| Compound | Case | Theory | Remark | Transition level above valence band of monolayer WS2 (+1/0) [eV] |
|---|---|---|---|---|
| S-on-O substitution near the interface between an amorphous HfO2 overlayer and a WS2 monolayer | within a-HfO2, 1.3 Å beyond interface 1, first shell of 3 Hf | HISS | one site in one model; a metastable level in HSE06; the same calculation in HSE06 missed its lab check | 0.29 |